Computed values

When a surface Ni atom (bonded to 4 Si, and to Mg of the adsorbate; level with the adsorbate-free surface's top heavy atom) beside reacted MgCp2 (split into C5H5Mg (on Ni) and C5H5 (on Ni and Si)) on bare, unpassivated NiSi(010) (space group No. 62, Pnma setting, b shortest) (θ = 0.89 nm⁻²) is calculated with r2SCAN+rVV10 (remark: the thin slab distorts; the surface is metastable, as it has a lower form; other products may be lower), the smallest bonded Ni–Si distance is 2.20 Å, the max. Ni-Si bond distance is 2.35 Å and the Ni(surface)-Mg(adsorbate) bond distance is 2.67 Å.